SiH2Cl2 adsorbed on hydroxylated MgO(111), with 13.1 bridging OH per nm², molecular adsorption, coverage 1.09 nm⁻² / r2SCAN+rVV10 (remark: at best metastable, as a reacted form is lower in r2SCAN+rVV10; a bond of the surface opens) / shortest bond from adsorbate Si to surface O 1.70 angstrom / shortest donor-H-to-acceptor distance in O-H···Cl hydrogen bonds from the surface 2.20 angstrom / largest-magnitude change in Si-Cl bond length on adsorption (signed) 0.349 angstrom / largest-magnitude change in Si-H bond length on adsorption (signed) -0.005 angstrom
SiH2I2 adsorption on GaN(0001) covered by OH on 0.75 and H2O on 0.25 of the top Ga atoms, molecular adsorption, coverage 0.95 nm⁻² / r2SCAN+rVV10 (remark: the slab has an unscreened polarization field; the surface is metastable, as it has a lower form; at best metastable, as a reacted form is lower in r2SCAN+rVV10; a bond of the surface opens) / shortest bond from adsorbate Si to surface O 1.79 angstrom / shortest donor-H-to-acceptor distance in O-H···I hydrogen bonds from the surface 2.54 angstrom / largest-magnitude change in I-Si bond length on adsorption (signed) 0.348 angstrom / largest-magnitude change in Si-H bond length on adsorption (signed) 0.009 angstrom